crystal; case; theory; remark; minimum energy thermochemically required for the reaction at 0 K [eV]
TaF2⁻ + NH2 channel of dissociative attachment to TaF2(NH2) in the gas phase; -; ωB97M-V//ωB97X-D3(BJ); "not checked against measurements; a ground state's spin is unsure"; 3.12
dipolar dissociation (DD) channel e⁻ + CHF2OCH3 → H⁻ + [CHF2OCH2]⁺ + e⁻ (gas phase); parent molecule: difluoromethyl methyl ether; ωB97M-V//ωB97X-D3(BJ); not checked against measurements; 11.16
formation of the ZnH⁺/NH2⁻ ion pair in electron collisions with free ZnH(NH2) molecules; -; r2SCAN-D4//ωB97X-D3(BJ); not checked against measurements; 11.01
the gas-phase dissociative ionization e⁻ + SnCl2(NMe3) → SnCl(NMe3) + Cl⁺ + 2 e⁻; -; ωB97M-V//ωB97X-D3(BJ); not checked against measurements; 17.17
the gas-phase dissociative electron attachment e⁻ + nPrNH2 → C2H5 + CH2NH2⁻; parent molecule: propylamine; r2SCAN-D4//ωB97X-D3(BJ); not checked against measurements; 3.77
dipolar dissociation (DD) channel e⁻ + IrF2Cl → Cl⁻ + [IrF2]⁺ + e⁻ (gas phase); -; r2SCAN-D4//ωB97X-D3(BJ); not checked against measurements; 9.58
gas-phase dissociative electron attachment e⁻ + nPrSH → nPr + SH⁻; parent molecule: 1-propanethiol; ωB97M-V//ωB97X-D3(BJ); not checked against measurements; 0.89
gas-phase dissociative ionization e⁻ + Si(NH2)(OMe) → Si(OMe) + NH2⁺ + 2 e⁻; -; B2GP-PLYP-D3(BJ)//ωB97X-D3(BJ); not checked against measurements; 15.48
the gas-phase dissociative ionization e⁻ + ZnEt → Zn⁺ + C2H5 + 2 e⁻; -; ωB97M-V//ωB97X-D3(BJ); not checked against measurements; 9.85
gas-phase electron–SiOCl2 collision process yielding the SiOCl⁺ fragment ion, a neutral Cl atom and 2 free electrons; -; CCSD(T)//ωB97X-D3(BJ); not checked against measurements; 13.56
dissociative electron ionisation of an isolated ZrH2 molecule giving neutral ZrH, H⁺ and 2 outgoing electrons; -; PBE0-D3(BJ)//ωB97X-D3(BJ); "not checked against measurements; a ground state's spin is unsure"; 16.50
dissociative electron attachment to gas-phase Sr(OH)2 forming OH⁻ and Sr(OH); -; PBE0-D3(BJ)//ωB97X-D3(BJ); not checked against measurements; 2.68
dissociative attachment process e + SiBr2I2 → Br + SiBrI2⁻ in the gas phase; -; CCSD(T)//ωB97X-D3(BJ); not checked against measurements; 0.39
dissociative electron attachment to gas-phase MoF(NH2) forming NH2⁻ and MoF; -; CCSD(T)//ωB97X-D3(BJ); not checked against measurements; 2.83
gas-phase dissociative ionization e⁻ + ZnEt(nPr) → ZnEt + nPr⁺ (rearranged) + 2 e⁻; -; r2SCAN-D4//ωB97X-D3(BJ); not checked against measurements; 9.86
dissociative electron ionisation of an isolated FeO2 molecule giving neutral FeO, O⁺ and 2 outgoing electrons; -; r2SCAN-D4//ωB97X-D3(BJ); "not checked against measurements; a ground state's spin is unsure"; 18.29
gas-phase reaction e + Mn(CO)4 → CO⁺ + Mn(CO)3 + 2e; -; r2SCAN-D4//ωB97X-D3(BJ); "not checked against measurements; the double hybrid and the other functionals disagree; a ground state's spin is unsure"; 15.50
the gas-phase dissociative electron attachment e⁻ + POCl → PCl⁻ + O; -; B2GP-PLYP-D3(BJ)//ωB97X-D3(BJ); not checked against measurements; 5.36
the gas-phase dissociative electron attachment e⁻ + CClBr → CBr + Cl⁻; -; B2GP-PLYP-D3(BJ)//ωB97X-D3(BJ); not checked against measurements; -0.22
dissociative electron ionisation of an isolated TiF3(NH2) molecule giving neutral TiF2(NH2), F⁺ and 2 outgoing electrons; -; PBE0-D3(BJ)//ωB97X-D3(BJ); not checked against measurements; 23.07
the gas-phase dissociative ionization e⁻ + Si2HCl5 → SiHCl2SiCl2⁺ + Cl + 2 e⁻; parent molecule: pentachlorodisilane; ωB97M-V//ωB97X-D3(BJ); not checked against measurements; 12.02
gas-phase dipolar dissociation e⁻ + Ir(SiH3)(CO)2 → Ir(SiH3)(CO)⁻ + CO⁺ + e⁻; -; ωB97M-V//ωB97X-D3(BJ); "not checked against measurements; includes a large, rough spin-orbit shift"; 13.98
dissociative electron attachment to gas-phase Zn(OH)2 forming OH⁻ and Zn(OH); -; r2SCAN-D4//ωB97X-D3(BJ); not checked against measurements; 2.47
gas-phase dissociative electron attachment e⁻ + Ir(C5Me5)(cod) → Ir(cod) + C5Me5⁻; cod: 1,5-cyclooctadiene; r2SCAN-D4//ωB97X-D3(BJ); not checked against measurements; 3.63